Computed values

[r2SCAN with HSE06 band edges] ordered Sc0.125Al0.875N (Cm), ruthenium-for-scandium substitution, an ordered alloy: zero-phonon line (ZPL) for hole capture at q = 0 = 3.22 eV, Franck-Condon shift d_FC for capture of a hole by a center of charge 0 = 0.69 eV, average phonon energy for hole capture in charge state 0 = 79 meV, lower bound to the Huang-Rhys S factor for hole capture at a centre in charge state 0 = 8.8, classical NMP hole-capture barrier (initial charge state 0) = 2.32 eV, PL FWHM (300 K, hole capture, initial charge 0) = 0.58 eV
[r2SCAN with HSE06 band edges] InAl7N8 (Cm), Pb on In's site, an ordered alloy (remark: this method missed its lab check on levels): zero-phonon line (ZPL) for hole capture at q = 0 = 3.46 eV, Franck-Condon shift d_FC for capture of a hole by a center of charge 0 = 0.86 eV, average phonon energy for hole capture in charge state 0 = 71 meV, lower bound to the Huang-Rhys S factor for hole capture at a centre in charge state 0 = 12.1, classical NMP hole-capture barrier (initial charge state 0) = 1.96 eV, PL FWHM (300 K, hole capture, initial charge 0) = 0.62 eV
[hybrid DFT (HSE06)] hafnon (hafnium(IV) silicate), boron interstitial defect (remark: a lower state may be missing; a charge may not be stable; this method missed its lab check on levels): zero-phonon line (ZPL) for hole capture at q = -2 = 5.87 eV, Franck-Condon shift d_FC for capture of a hole by a center of charge -2 = 1.55 eV, emission peak energy for radiative hole capture in charge state -2 = 4.32 eV, PL FWHM (300 K, hole capture, initial charge -2) = 0.83 eV
[hybrid DFT (HSE06)] corundum-type gallia, molybdenum interstitial defect (remark: a lower state may be missing; the guest may have taken a host atom's site; this method missed its lab check on levels): zero-phonon line (ZPL) for hole capture at q = +3 = 2.64 eV, Franck-Condon shift d_FC for capture of a hole by a center of charge +3 = 1.02 eV, average phonon energy for hole capture in charge state +3 = 73 meV, lower bound to the Huang-Rhys S factor for hole capture at a centre in charge state +3 = 14.0, classical NMP hole-capture barrier (initial charge state +3) = 0.64 eV, emission peak energy for radiative hole capture in charge state +3 = 1.62 eV
[DD-RSH-CAM] β-Si3N4 (P63/m), interstitial Pd (remark: a lower state may be missing; this method missed its lab check on levels): ZPL position for electron capture by a center of charge +1 = 4.26 eV, E_rel (e⁻ capture at q = +1) = 1.01 eV, ⟨ħω⟩ (e⁻ capture, initial q = +1) = 70 meV, classical barrier for nonradiative electron capture in the +1 charge state = 2.63 eV, peak photon energy emitted if electron capture by the +1 charge state is radiative = 3.25 eV, emission FWHM at 300 K for electron capture in charge state +1 = 0.67 eV
[DD-RSH-CAM] 2H-molybdenum(IV) sulfide (P63/mmc), platinum-for-molybdenum substitution: ZPL position for electron capture by a center of charge 0 = 0.83 eV, E_rel (e⁻ capture at q = 0) = 0.15 eV, ⟨ħω⟩ (e⁻ capture, initial q = 0) = 24 meV, Huang–Rhys factor S (lower bound, electron capture, q = 0) = 6.0, classical barrier for nonradiative electron capture in the 0 charge state = 0.81 eV, peak photon energy emitted if electron capture by the 0 charge state is radiative = 0.69 eV
[r2SCAN+rVV10 with HSE06 band edges] wurtzite CdS (P63mc), interstitial Co (remark: a lower state may be missing): ZPL position for electron capture by a center of charge +2 = 1.39 eV, E_rel (e⁻ capture at q = +2) = 0.44 eV, emission FWHM at 300 K for electron capture in charge state +2 = 0.37 eV
[DD-RSH-CAM] anosovite-type tritantalum pentanitride, copper interstitial defect (remark: a lower state may be missing; this method missed its lab check on levels): ZPL position for electron capture by a center of charge +2 = 1.22 eV, E_rel (e⁻ capture at q = +2) = 0.69 eV, ⟨ħω⟩ (e⁻ capture, initial q = +2) = 59 meV, Huang–Rhys factor S (lower bound, electron capture, q = +2) = 11.8, classical barrier for nonradiative electron capture in the +2 charge state = 0.10 eV, peak photon energy emitted if electron capture by the +2 charge state is radiative = 0.53 eV
[DD-RSH-CAM] alpha-aluminium oxide (R-3c), copper-for-aluminum substitution (remark: this method missed its lab check on levels): ZPL position for electron capture by a center of charge 0 = 6.66 eV, E_rel (e⁻ capture at q = 0) = 1.43 eV, ⟨ħω⟩ (e⁻ capture, initial q = 0) = 89 meV, Huang–Rhys factor S (lower bound, electron capture, q = 0) = 16.1, classical barrier for nonradiative electron capture in the 0 charge state = 4.78 eV, peak photon energy emitted if electron capture by the 0 charge state is radiative = 5.23 eV
[DD-RSH-CAM] zinc-blende GeSi (F-43m), Rh on Si's site: ZPL position for electron capture by a center of charge +1 = 0.63 eV
[hybrid DFT (HSE06)] MgO (Fm-3m), C on Mg's site: ZPL position for electron capture by a center of charge +2 = 3.39 eV, E_rel (e⁻ capture at q = +2) = 2.19 eV, ⟨ħω⟩ (e⁻ capture, initial q = +2) = 90 meV, Huang–Rhys factor S (lower bound, electron capture, q = +2) = 24.3, classical barrier for nonradiative electron capture in the +2 charge state = 0.16 eV, peak photon energy emitted if electron capture by the +2 charge state is radiative = 1.19 eV
[hybrid DFT (HSE06)] bixbyite indium sesquioxide (Ia-3), iron interstitial defect (remark: a lower state may be missing; this method missed its lab check on levels): zero-phonon line (ZPL) for hole capture at q = +2 = 1.33 eV, Franck-Condon shift d_FC for capture of a hole by a center of charge +2 = 1.15 eV, average phonon energy for hole capture in charge state +2 = 51 meV, lower bound to the Huang-Rhys S factor for hole capture at a centre in charge state +2 = 22.6, classical NMP hole-capture barrier (initial charge state +2) = 0.01 eV
[DD-RSH-CAM] wurtzite GaN (P63mc), Cr on Ga's site (remark: this method missed its lab check on levels): zero-phonon line (ZPL) for hole capture at q = 0 = 1.93 eV, Franck-Condon shift d_FC for capture of a hole by a center of charge 0 = 0.79 eV, average phonon energy for hole capture in charge state 0 = 75 meV, lower bound to the Huang-Rhys S factor for hole capture at a centre in charge state 0 = 10.6, classical NMP hole-capture barrier (initial charge state 0) = 0.41 eV, emission peak energy for radiative hole capture in charge state 0 = 1.14 eV
[r2SCAN with HSE06 band edges + a polaron self-interaction correction] ordered Hf0.5Zr0.5O2 (P-1), gadolinium-for-zirconium substitution, an ordered alloy (remark: a charge may not be stable; this method missed its lab check on levels): ZPL position for electron capture by a center of charge 0 = 4.61 eV, E_rel (e⁻ capture at q = 0) = 1.05 eV, ⟨ħω⟩ (e⁻ capture, initial q = 0) = 49 meV, Huang–Rhys factor S (lower bound, electron capture, q = 0) = 21.4, classical barrier for nonradiative electron capture in the 0 charge state = 3.01 eV, emission FWHM at 300 K for electron capture in charge state 0 = 0.62 eV
[r2SCAN with HSE06 band edges + a polaron self-interaction correction] ferroelectric orthorhombic hafnium dioxide, cadmium-for-hafnium substitution (remark: a charge may not be stable): ZPL position for electron capture by a center of charge -1 = 4.92 eV, E_rel (e⁻ capture at q = -1) = 1.06 eV, ⟨ħω⟩ (e⁻ capture, initial q = -1) = 51 meV, Huang–Rhys factor S (lower bound, electron capture, q = -1) = 20.6, classical barrier for nonradiative electron capture in the -1 charge state = 3.54 eV, emission FWHM at 300 K for electron capture in charge state -1 = 0.63 eV
[r2SCAN with HSE06 band edges] rhombohedral yttrium oxide fluoride, copper interstitial defect (remark: a lower state may be missing): ZPL position for electron capture by a center of charge +2 = 5.01 eV, E_rel (e⁻ capture at q = +2) = 1.17 eV, ⟨ħω⟩ (e⁻ capture, initial q = +2) = 57 meV, Huang–Rhys factor S (lower bound, electron capture, q = +2) = 20.5, classical barrier for nonradiative electron capture in the +2 charge state = 3.16 eV, emission FWHM at 300 K for electron capture in charge state +2 = 0.68 eV